Sc in place of Al paired with a vacancy of N at the 180° domain wall on (10-10) in wurtzite AlN, the zigzag inversion boundary IDB*, charge +1, defect at (0.333, 0.667, 0) and (0.667, 0.333, 0) of the non-polar parent's cell, one defect per 93 Å² of wall, wall moving held flat; PBEsol on r²SCAN+rVV10 geometries (remark: not checked against measurements; uncorrected for its images' field, which can attract the wall); activation energy for the domain wall to step through the defect (easier direction): 2.112 eV; ΔE‡ of the domain-wall step through the defect, harder direction: 2.188 eV; highest overall energy barrier for domain-wall motion past the defect in the easier direction: 3.113 eV; overall energy barrier for the domain wall to pass the defect, harder direction: 3.128 eV
clean Ru(0001), tetrakis(dimethylamido)hafnium adsorbed on a full inhibitor layer of 3-hexyne (bound by hexyne → C6H9* + ½ H2; 3.2 per nm²), cell footprint 1.57 nm²; r²SCAN+rVV10; minimum Hf(molecule)–H(inhibitor) distance: 3.08 angstrom; precursor Hf height above the top non-hydrogen atom of the undisturbed layer: 2.9 angstrom; net Bader charge of the adsorbed molecule: 0.03 e